With B3LYP-D4/C-PCM, we obtain for the aqueous-phase hydrolysis of the Ta-O linkage by water in the TaO(OH)2-OTaO(OH)2 cluster representing Ta2O5 (3 further explicit waters, in pure water, hydrolysis) (remark: this method missed its lab check; the metal has fewer neighbors than in many solids, so may react far more easily than its film; the metal may hold too few waters; ωB97M-V's barriers on metals are below measured ones; forms with a further bridge, which can be much lower, were left out) a Gibbs energy rise at 25 °C (between the two points that set ωB97M-V's barrier) of 55.3 kJ/mol.
With RPBE + defect scattering theory, we obtain for a silicon vacancy in trimolybdenum silicide (No. 223) (remark: not checked against measurements) a residual resistivity in the dilute limit of 7.12 μΩ cm per at.%.
Calculations on a Si dangling bond (backed by two Si and one Ge, a model of the Pb1 centre) near the interface of SiO2 on Si0.75Ge0.25(001) strained to the silicon lattice (1.0 Å into the Si0.75Ge0.25 from interface 1, total charge 0, reaction: Si-H + H′2 → Si-H′ + HH′) with r2SCAN meta-GGA (remark: one path at one site in one model; the same calculation in HSE06 missed its lab check) yield a forward barrier of 2.53 eV, a reverse barrier of 2.68 eV and a reaction energy (final less initial state) of -0.15 eV.
With HSE06 on r²SCAN geometries, we obtain for an O atom (bonded to 2 In and 1 Ga; 3.75 Å from the defect) at interstitial H (charge +1; as a hydroxyl; nearest metals In at 2.6 Å, Zn at 2.6 Å, In at 2.7 Å, In at 2.8 Å and Ga at 3.2 Å) in a-InGaZnO (In:Ga:Zn = 4:1:1) (remark: such values missed their lab check; a learned potential made the glass) a quadrupole coupling C_Q of ¹⁷O of 6.22 MHz.
With HSE06 hybrid DFT, we obtain for a rhodium interstitial in silicon-I (in its lowest form at each charge) (remark: it may have changed its form) a change in formation energy at -2% biaxial strain in the (001) plane in the most favourable orientation (charge -1, Fermi level at the valence band top) of -50 meV.
With ωB97M-V//ωB97X-D3(BJ), we obtain for the gas-phase dissociative ionization e⁻ + Ti(NH2)2 → Ti(NH2) + NH2⁺ + 2 e⁻ (remark: not checked against measurements) a thermochemical threshold energy at 0 K of 15.14 eV.
Calculations on the reaction Ru(acac)(CO)* → Ru(CO)* + acac* on Al-terminated RuAl(100) (acac: acetylacetonate) with rev-vdW-DF2 (remark: this method missed its lab check; the top lies below the separated reactants or products) yield an activation barrier from the adsorbed reactant of 0.33 eV.
With CCSD(T)//ωB97X-D3(BJ), we obtain for the gas-phase dissociative ionization e⁻ + ZnMe(iPr) → Zn(iPr)⁺ + CH3 + 2 e⁻ (remark: not checked against measurements) a thermochemical threshold energy at 0 K of 9.84 eV.